Simulation summary

amorphous gallium-zinc oxide (5:1 Ga:Zn), Ga atom (with a share of the trapped electrons; neighbours O at 1.86, 1.87 and 1.94 Å; nearest metal Ga at 2.41 Å; 3.94 Å from the defect) at interstitial H (charge -1; as a hydroxyl; nearest metals Ga at 2.4 Å, Ga at 2.5 Å, Ga at 2.6 Å, Ga at 3.1 Å and Ga at 3.2 Å)
functional: r2SCAN
remark: a learned potential made the glass; metals trap two of the electrons; includes a lasting rearrangement of the glass
additional s electron count in the atom's sphere compared with its defect-free value: 0.09

amorphous indium-zinc oxide (1:3 In:Zn), In atom (with a share of the trapped electrons; neighbours O at 2.11, 2.31, 2.34 and 2.34 Å; nearest metal Zn at 2.61 Å; 2.2 Å from the defect) at an O vacancy holding one H (charge -1; as H on metal; the missing O was bonded to 1 In and 3 Zn; nearest metals Zn at 1.9 Å, Zn at 2.1 Å, Zn at 2.1 Å, In at 2.2 Å and Zn at 3.1 Å)
functional: r2SCAN
remark: a learned potential made the glass; it may ionize in a larger cell; metals trap two of the electrons, and in HSE06 such forms are almost never as stable as charge +1
additional s electron count in the atom's sphere compared with its defect-free value: 0.17

non-crystalline Ga2O3, Ga atom (with a share of the trapped electrons; neighbours O at 1.87, 1.89 and 1.96 Å; nearest metal Ga at 2.49 Å; 1.41 Å from the defect) at an O vacancy (charge 0; the missing O was bonded to 2 Ga; nearest metals Ga at 1.4 Å, Ga at 1.6 Å, Ga at 2.7 Å, Ga at 3.6 Å and Ga at 3.6 Å)
functional: r2SCAN
remark: a learned potential made the glass
additional s electron count in the atom's sphere compared with its defect-free value: 0.09

amorphous In-Ga-Zn oxide (In:Ga:Zn = 1:3:6), Ga atom (with a share of the trapped electrons; neighbours O at 1.89, 1.93 and 1.94 Å; nearest metal Zn at 2.36 Å; 2.61 Å from the defect) at interstitial H (charge -1; as a hydroxyl; nearest metals Zn at 2.4 Å, Ga at 2.4 Å, Ga at 2.6 Å, Ga at 2.8 Å and Zn at 3.1 Å)
functional: r2SCAN
remark: a learned potential made the glass; metals trap two of the electrons, and in HSE06 such forms are almost never as stable as charge +1
additional s electron count in the atom's sphere compared with its defect-free value: 0.15

amorphous 2:3:1 indium-gallium-zinc oxide, Ga atom (with a share of the trapped electrons; neighbours O at 1.83, 1.90 and 1.90 Å; nearest metal In at 2.59 Å; 2.18 Å from the defect) at an O vacancy (charge 0; the missing O was bonded to 2 In, 1 Ga and 1 Zn; nearest metals In at 1.9 Å, Ga at 2.2 Å, Zn at 2.4 Å, In at 2.8 Å and Ga at 3.5 Å)
functional: r2SCAN
remark: a learned potential made the glass
additional s electron count in the atom's sphere compared with its defect-free value: 0.09

amorphous Ga-Zn oxide (Ga:Zn = 1:5), Zn atom (with a share of the trapped electrons; neighbours O at 1.92, 2.06 and 2.15 Å; nearest metal Zn at 2.45 Å; 2.76 Å from the defect) at interstitial H (charge -1; as a hydroxyl; nearest metals Zn at 2.5 Å, Zn at 2.6 Å, Zn at 2.7 Å, Zn at 2.8 Å and Zn at 2.9 Å)
functional: r2SCAN
remark: a learned potential made the glass; metals trap two of the electrons, and in HSE06 such forms are almost never as stable as charge +1; includes a lasting rearrangement of the glass
additional s electron count in the atom's sphere compared with its defect-free value: 0.06

amorphous indium-gallium oxide (2:1 In:Ga), Ga atom (with a share of the trapped electrons; neighbours O at 1.90, 1.91 and 1.92 Å; nearest metal Ga at 2.55 Å; 1.57 Å from the defect) at an O vacancy (charge 0; the missing O was bonded to 2 In and 2 Ga; nearest metals Ga at 1.6 Å, Ga at 1.7 Å, In at 2.6 Å, In at 2.8 Å and Ga at 3.4 Å)
functional: r2SCAN
remark: a learned potential made the glass; includes a lasting rearrangement of the glass
additional s electron count in the atom's sphere compared with its defect-free value: 0.07